{"formula": "TiMnAl", "sg": "Amm2, no. 38", "xc": "DFT-r2SCAN", "magnetisation [T]": 0.16, "spin polarisation at Fermi level [%]": 5}